Calculated properties

Q: What does mBEEF give for O on the N site (O_N) (site 2 of 8) in trigonal Al₄GaIn₃N₈ (P3m1, trigonal) (1 in 32) (remark: doubtful: it includes the strain energy of another functional's geometry)?
A: The substitution energy E_sub is -1.81 eV.

Q: What does hybrid DFT (HSE06) give for the rhombohedral TaW₆ (101̄0) surface (R3̄, rhombohedral) (10.3 Å film) (remark: doubtful: it includes the strain energy of another functional's geometry)?
A: The surface energy per unit area is 3.85 J m⁻².